First-principles data

- monoclinic Li2H4TeO6(110) surface (C2/c): r2SCAN+rVV10 γ_surf 0.49 J m-2
- tetragonal CrTiN2(101) surface (I4_1/amd): DFT (r2SCAN) γ_surf 2.10 J m-2
- cubic InAl3P4(210) surface (P-43m): DFT (r2SCAN) γ_surf 1.17 J m-2
- orthorhombic NaTi4SiN3(010) surface (Cmcm): DFT (r2SCAN) γ_surf 0.25 J m-2
- Cr3Os2Ag2 (I4/mmm), (001) surface: DFT (r2SCAN) γ_surf 0.90 J m-2
- monoclinic Ni4Ge3Si(001) surface (P2_1/m), treated as non-magnetic: r2SCAN+rVV10 γ_surf 1.81 J m-2
- Bi2CdGeS6 (Pmn21), (010) surface: r2SCAN+rVV10 γ_surf 0.16 J m-2
- monoclinic Pd16B3(31-1) surface (C2/c): DFT (r2SCAN) γ_surf 1.73 J m-2
- Ba3TiSnS7 (P63), (20-21) surface: r2SCAN+rVV10 γ_surf 0.60 J m-2
- rhombohedral NaIrS2(10-17) surface (R-3m): r2SCAN+rVV10 γ_surf 0.91 J m-2
- monoclinic HfZr2Ni2(10-1) surface (C2/m), treated as non-magnetic: DFT (r2SCAN) γ_surf 1.87 J m-2
- hexagonal LaPdSb(11-24) surface (P6_3mc): DFT (r2SCAN) γ_surf 0.92 J m-2
- Ge2MoO6 (P21/c), (21-1) surface: r2SCAN+U γ_surf 1.33 J m-2
- monoclinic Lu5CdSc5SiO18(001) surface (Pc): DFT (r2SCAN) (remark: may be polar) γ_surf 1.06 J m-2
- orthorhombic Ni3Ga2Si4(132) surface (Immm), treated as non-magnetic: DFT (r2SCAN) γ_surf 1.48 J m-2
- B2 YRh(221) surface (Pm-3m): DFT (r2SCAN) γ_surf 1.52 J m-2
- monoclinic Er2Pt9Ga3(11-1) surface (C2/c): DFT (r2SCAN) γ_surf 1.62 J m-2
- hexagonal Sc2Ti3B2C4(10-12) surface (P6_3/mmc): DFT (r2SCAN) γ_surf 2.66 J m-2
- monoclinic Hf4Pt2In5(001) surface (P2/m): DFT (r2SCAN) γ_surf 1.23 J m-2
- tetragonal BaSrZr2Nb2Ge2O2(001) surface (P4/nmm): DFT (r2SCAN) γ_surf 0.36 J m-2
- trigonal Ca3TeSeS(01-11) surface (P3m1): r2SCAN+rVV10 γ_surf 0.75 J m-2
- B4AsP3 (Pmn21), (010) surface: r2SCAN+rVV10 γ_surf 1.65 J m-2
- tetragonal Sr2ZrGeO6(110) surface (I4/m): DFT (r2SCAN) γ_surf 1.26 J m-2
- Sc2BeAs (Pmmn), (001) surface: DFT-PBEsol γ_surf 0.84 J m-2
- triclinic Cs6Pb5InBr18(-111) surface (P-1): r2SCAN+rVV10 (remark: perhaps lowered by a distortion) γ_surf 0.29 J m-2
- monoclinic Nd8O9Se3(401) surface (P2_1/m): DFT (r2SCAN) γ_surf 0.70 J m-2
- trigonal RaPb2TeSe2(01-13) surface (P-3m1): r2SCAN+rVV10 γ_surf 0.40 J m-2
- tetragonal BaLa2ZnTe5(001) surface (I4/mcm): DFT (r2SCAN) γ_surf 0.41 J m-2
- monoclinic Zr8O3N2(22-1) surface (C2/m): DFT (r2SCAN) γ_surf 1.82 J m-2
- Li5Ta24Se49 (Cm), (001) surface: r2SCAN+rVV10 γ_surf 0.13 J m-2
- orthorhombic ScNiAl2(041) surface (Cmcm), treated as non-magnetic: DFT (r2SCAN) γ_surf 1.75 J m-2
- triclinic Na3LiW2Mo4Se8(001) surface (P-1): DFT (r2SCAN) γ_surf 0.44 J m-2